Simulation summary

formula & space group & theory & shortest Ba–N distance [Å] & shortest Ba–Pd distance [Å] \\
\hline
Ba6PdN2 & C2/m & r2SCAN+rVV10 & 2.47 & 3.17 \\